cubic antiperovskite Ca3PbO was studied in DFT-r2SCAN, where its shear elastic modulus equals 50 GPa and its Young modulus equals 117 GPa.
Tl4As2S5 (space group Cm) was studied in r²SCAN+rVV10, where its shear elastic modulus equals 7 GPa and its Young modulus equals 19 GPa.
Within r²SCAN+rVV10, ZnMnIn4S8 (space group Cm) is found to have a shear elastic modulus of 20 GPa and a Young modulus of 51 GPa.
ordered Mg0.25Hg0.25Zn0.5S (space group I-42m) was studied in DFT-r2SCAN, where its shear elastic modulus equals 25 GPa and its Young modulus equals 66 GPa.